Simulation summary

compound  space group  theory  E_f [eV per atom]  observed
Bi2AsS2  C2/m  rev-vdW-DF2  -0.27  -
Pt5Hg3  P4/mmm  r2SCAN  0.03  -
Cs2Pd9Pt4Rh2Te30  P-31m  r2SCAN+rVV10  -0.44  -
Sc5Hg2B8  P-3m1  r2SCAN  -0.76  -
CsRbAg2PdTe3  Pbcm  r2SCAN+rVV10  -0.60  -
ScHf2ZrC2N2  R3m  r2SCAN  -1.62  -
Ge5Te2  P-3m1  r2SCAN+rVV10  0.06  -
W2Mo3Si3  I4/m  r2SCAN  -0.30  -
zincochromite (ZnCr2O4)  -  r2SCAN+U  -2.26  formation enthalpy -1554 kJ/mol, or -2.3008 eV/atom (298 K)
NaYAgScO4  P21/m  r2SCAN  -2.77  -
Eu2Mn5Al12  R-3m  r2SCAN  -0.32  -
AcCuO3  Pm-3m  r2SCAN+U  -2.28  -
Mg3AsN  P63/mmc  r2SCAN  -0.85  -
Sr7Pd8AuF48  P-1  HSE06  -2.26  -
HfVOs  Imma  r2SCAN  -0.53  -
CoNi2OsRh2Pt4  P4mm  r2SCAN  -0.10  -